{"compound": "ThAu", "space_group": "No. 63", "method": "MACE-MPA-0 (machine-learned potential)", "shear modulus (Hill average) [GPa]": 15.22, "Young's modulus (Hill average) [GPa]": 43.14, "Poisson's ratio (Hill average)": 0.417, "longitudinal speed of sound in a polycrystal [km/s]": 2.816, "transverse speed of sound in a polycrystal [km/s]": 1.063, "elastic Debye temperature [K]": 120.5}
{"compound": "BeO", "space_group": "F-43m", "method": "GGA-PBEsol", "shear modulus (Hill average) [GPa]": 153.5, "Young's modulus (Hill average) [GPa]": 372.7, "elastic constant C11 [GPa]": 343.1, "elastic constant C12 [GPa]": 154.2, "elastic constant C44 [GPa]": 212.6, "experimental value": "BeO (P63mc): shear modulus 145 GPa (ceramic, Thermalox grade, sample density 2.84 g/cm3), Young's modulus 350 GPa (ceramic, 99.5% pure)"}
{"compound": "Zn2Cd2Se3Te", "space_group": "Pmm2", "method": "GGA-PBE", "shear modulus (Hill average) [GPa]": 18.98, "Young's modulus (Hill average) [GPa]": 50.17, "Poisson's ratio (Hill average)": 0.322, "longitudinal speed of sound in a polycrystal [km/s]": 3.681, "transverse speed of sound in a polycrystal [km/s]": 1.887}
{"compound": "NiAg", "space_group": "No. 166", "method": "MACE-MPA-0 (machine-learned potential)", "shear modulus (Hill average) [GPa]": 48.37, "Young's modulus (Hill average) [GPa]": 128.2, "elastic constant C11 [GPa]": 215.3, "elastic constant C12 [GPa]": 98.37, "elastic constant C13 [GPa]": 69.52, "elastic constant C33 [GPa]": 201.6}
{"compound": "Ga3Al3P2N4", "space_group": "Cm", "method": "PET-OMat-S (machine-learned potential)", "shear modulus (Hill average) [GPa]": 82.32, "Young's modulus (Hill average) [GPa]": 204.7, "Poisson's ratio (Hill average)": 0.243, "Vickers hardness (empirical estimate) [GPa]": 12.43, "longitudinal speed of sound in a polycrystal [km/s]": 7.694, "transverse speed of sound in a polycrystal [km/s]": 4.481}
{"compound": "NbMoCo6", "space_group": "No. 187", "method": "PET-OMat-S (machine-learned potential)", "shear modulus (Hill average) [GPa]": 113.8, "Young's modulus (Hill average) [GPa]": 291.7, "elastic constant C11 [GPa]": 388.5, "elastic constant C12 [GPa]": 169.8, "elastic constant C13 [GPa]": 119.1, "elastic constant C33 [GPa]": 416.5}
{"compound": "CaPb9Co2", "space_group": "No. 191", "method": "PET-OMat-S (machine-learned potential)", "shear modulus (Hill average) [GPa]": 8.75, "Young's modulus (Hill average) [GPa]": 24.51, "elastic constant C11 [GPa]": 54.00, "elastic constant C12 [GPa]": 40.86, "elastic constant C13 [GPa]": 34.69, "elastic constant C33 [GPa]": 44.73}
{"compound": "Hf2Zr3O10", "space_group": "No. 12", "method": "SevenNet-l3i5 (machine-learned potential)", "shear modulus (Hill average) [GPa]": 98.64, "Young's modulus (Hill average) [GPa]": 260.1, "Poisson's ratio (Hill average)": 0.318, "longitudinal speed of sound in a polycrystal [km/s]": 6.877, "transverse speed of sound in a polycrystal [km/s]": 3.551, "elastic Debye temperature [K]": 529.2}